Task: estimate the r2SCAN result for an O atom (bonded to 2 In, 1 Ga and 1 Zn; 2.77 Å from the defect) at an O vacancy holding two H (charge +2; as one H on metal and a hydroxyl; the missing O was bonded to 1 In and 3 Zn; nearest metals Zn at 1.9 Å, In at 1.9 Å, Zn at 2.0 Å, Zn at 3.1 Å and Zn at 3.2 Å) in reduced-density amorphous InGaZnO$_4$ (ρ = 4.75 g cm⁻³) (remark: such values missed their lab check; a learned potential made the glass).
Answer: quadrupole coupling C_Q of ¹⁷O 3.53 MHz and field-gradient asymmetry η 0.41

Task: estimate the r2SCAN+rVV10 result for the reaction HfCp2Cl2 → C10H9Cl2Hf* + H* (by C-H scission; HfCp2Cl2 = dichlorobis(cyclopentadienyl)hafnium) at a full inhibitor layer of acetic acid (bound by AcOH → C2H3O2* + ½ H2; 7.6 per nm²), less one molecule per cell, on clean (0001) facet of Ru (surface cell area 1.57 nm²) (remark: not checked against measurements).
Answer: transition-state energy (relative to the separated reactants) 1.97 eV, activation barrier (from the adsorbed state) 2.47 eV, shift of the transition-state energy by the inhibitor (inhibited less uninhibited surface, each at its best site) 4.07 eV and reaction energy (from the separated reactants to the adsorbed products) 1.79 eV

Q: What does r2SCAN+rVV10 give for a Cl atom (bonded to Zr) of intact adsorbed ZrCl4 on pristine (0001) facet of α-phase Al$_2$O$_3$ (0.73 nm⁻² coverage)?
A: The bond length Cl-Zr is 2.42 Å and the height above the adsorbate-free surface's top heavy atom is 2.7 Å.

Q: What does ωB97X-D3(BJ) give for gaseous Zn(allyl)Cl (name: (allyl)chlorozinc)?
A: The Hirshfeld charge on the Zn atom is 0.53 e, the Hirshfeld charge on the allyl ligand is -0.21 e and the Hirshfeld charge on the Cl atom is -0.32 e.

Q: What does ωB97X-D3(BJ) give for the gas-phase reaction Ru(C2H5)Cp(CO) + SiF(OH)(OSiH3)2 → RuH(OSiF(OSiH3)2)(C2H5)Cp(CO) (second reactant: a molecular model of a silanol beside a fluoride; surface modeled: silica)?
A: The Hirshfeld charge on the Ru in the first reactant is 0.29 e, the H-O distance (reacting bond in the second reactant) is 0.96 Å and the H-O Mayer bond order (reacting bond in the second reactant) is 0.93.

Task: estimate the r2SCAN result for substitutional Mo at the Rh site of the Σ5 (310)[001] symmetric tilt grain boundary in CsCl-type RhAl (1 solute atom per 0.84 nm²) (remark: not checked against measurements).
Answer: segregation energy from a substitutional site in bulk RhAl (negative if bound) (most stable site) -0.56 eV

Task: estimate the rev-vdW-DF2 result for ScCp2Cl* + AlI$_3$* → ScCp2* + AlClI$_3$* on the Al/Sc-terminated Al$_3$Sc(111) surface (remark: this method puts whole depositions too far uphill).
Answer: reaction energy (each species adsorbed separately) 0.76 eV

Task: estimate the r2SCAN result for one impact of a neutral 50 eV Ar atom on (100)-oriented Si slab with a 2×1 reconstruction and every dimer atom singly terminated by F (incident along the normal, on a line that passes 1.31 Å from Si 2.5 Å below the top and 0.63 Å from Si 3.9 Å below the top, slab at 0 K) (remark: not checked against measurements; one trajectory, not a mean).
Answer: lasting energy change (of the relaxed slab holding the Ar and whatever left it, at rest, over the untouched slab and the free projectile) 5.96 eV